Calculated properties

According to DFT (PBEsol), the lithium vanadium molybdenum nitride LiV2Mo4N8 [Cmcm] has a ΔHf of -0.83 eV atom⁻¹.
According to r²SCAN+DMFT at 600 K, paramagnetic, the sodium nickel oxide NaNi4O8 [C2/m] (double counting: following, bands: r2scan, kelvin: 600) has a computed paramagnetic-phase band gap from dynamical mean-field theory of 0.0 eV, a m*/m_band (DMFT) of 1.40, a largest long-lived local moment along one axis in paramagnetic DMFT of 0.21 μ_B and a largest DMFT instantaneous local moment m_inst along the spin quantisation axis of 1.20 μ_B.
According to r²SCAN+rVV10, the Cd3Sb2S(10-11) surface [P-6m2] has an E_surf of 0.39 J m-2.
According to DFT (r2SCAN), SrCu2F6 [Pnma] has a ΔHf of -2.62 eV atom⁻¹.
According to r²SCAN+rVV10, CsHgSI [P21/m] has a net magnetic moment μ of 0.00 μB per atom.
At the DFT (r2SCAN) level, the potassium silver iron sulfide KAgFe2S4 [Pc] shows a shear modulus of 12 GPa and a Young's modulus (Y) of 32 GPa.
Measurements on FeBeSi (Γ) find a density of 5.13 g/cm³. According to DFT (r2SCAN), the iron beryllium silicide FeBeSi [I4mm] has a calculated density of 5.40 g/cc, a decomposition energy ΔEd (compound minus competing phases) of 17 meV per atom and an atomization energy per atom of 4.63 eV atom⁻¹.
At the r²SCAN+U level, the manganese titanium iridium oxide MnTiIrO6 [Pc] shows an atomic volume of 10.2 Å³ per atom.
At the hybrid DFT (HSE06) level, the bismuth hafnium tantalum oxide BiHfTaO6 [Pna21] shows an atomic volume of 13.3 Å³ per atom.
According to r²SCAN+DMFT at 600 K, paramagnetic, Cu2As2O7 [C2/c] (double counting: following, bands: r2scan, kelvin: 600) has a largest long-lived local moment along one axis in paramagnetic DMFT of 0.90 μ_B and a largest DMFT instantaneous local moment m_inst along the spin quantisation axis of 0.95 μ_B.
According to DFT (r2SCAN), the indium rhodium titanium oxide InRhTiO5 [P-1] has a net magnetic moment μ of 0.00 μB per atom.
According to DFT (r2SCAN), cobalt monoboride [Pnma] has a net magnetic moment μ of 0.00 μB per atom.
At the DFT (r2SCAN) level, intermetallic LaMgCo2 [Pmma] shows an atomic volume of 19.9 Å³ per atom.
At the DFT (r2SCAN) level, the hafnium niobium oxide HfNb2O5 [P-1] shows a ΔHf of -3.00 eV atom⁻¹.
Experimentally, Ba2PI (R-3m) has a density of 4.48 g/cm³ (anti-α-NaFeO2 type). According to DFT (r2SCAN), Ba2PI [R-3m] has a calculated density of 4.40 g/cc and an atomization energy per atom of 3.89 eV atom⁻¹.
At the DFT (r2SCAN) level, intermetallic Co3IrPt2 [P4/mmm] shows a ΔHf of -0.06 eV atom⁻¹.
At the DFT (r2SCAN) level, the palladium titanium nitride PdTi4N3 [P63/mmc] shows a shear modulus of 89.8 GPa and a Young's modulus (Y) of 239 GPa.
According to DFT (PBEsol), the (001) face of tantalum vanadium molybdenum carbide TaV2Mo2C3 [I4/mmm] has an E_surf of 2.08 J m-2.
According to hybrid DFT (HSE06), Li2Be4In5Al5Si8N24 [P1] has a ΔHf of -1.00 eV atom⁻¹.
At the DFT (r2SCAN) level, the orthorhombic antiperovskite Ba3SiO(121) surface (remark: perhaps lowered by a distortion) shows an E_surf of 0.49 J m-2.
According to r²SCAN+rVV10, NaSc2O2(PO4) [P21/c] (no spin) has a calculated density of 3.41 g/cc and an atomization energy per atom of 6.23 eV atom⁻¹.
At the DFT (r2SCAN) level, Ca3RuO5 [P21/c] shows a ΔHf of -2.56 eV atom⁻¹.
At the r²SCAN+U level, Na9Fe4Mo5O24(PO4) [R3m] shows an atomic volume of 13.0 Å³ per atom.
According to DFT (r2SCAN), the copper titanium sulfide Cu4Ti3S6 [P21/m] has a ΔHf of -0.90 eV atom⁻¹.